Computed values

amorphous SiO2 with 4.1 OH per nm², tetrakis(dimethylamido)titanium adsorbed on a full inhibitor layer of acetic acid (bound by AcOH + OH* → C2H3O2* + H2O; 3.4 per nm²), 1.45 nm² cell | HSE06-D3(BJ)//r²SCAN+rVV10 (remark: not checked against measurements; one patch of a glass that a learned potential made; the slab has a lower form) | molecular adsorption energy (negative if bound): -0.75 eV